Calculated properties

rhombohedral S2Sn (space group R-3m, no. 166), T/K = 300 / r²SCAN+rVV10 / cubic-to-harmonic force ratio in percent at classical thermal displacements: 16 / four-phonon percentage of the total scattering rate of heat-carrying phonons: 4 / coherence contribution to lattice thermal conductivity in percent: 1